Simulation summary

crystal	space group	functional	net moment [μB/atom]
CaAgN	I4/mmm	r²SCAN+rVV10	0.00
TiMoB₂	Pmc2₁	r²SCAN	0.00
SiOTe	R3̄	GGA-PBE	0.00
CrAl₈	P3̄1m	r²SCAN	0.00
cubic magnesium hexafluorozirconate	-	GGA-PBEsol	0.00
Mn₂ScO₄H	P2/c	r²SCAN+rVV10	0.00
KAgO₂	Cmcm	r²SCAN+rVV10	0.00
PbLuAgF₆	P6̄	PBE0	0.00